Calculated properties

## Nb$_6$NiAu in No. 200, substitutional Co on the Ni site, 1 out of 4
MS-PBEl results
remark: doubtful: it includes the strain energy of another functional's geometry
substitution energy: 0.11 eV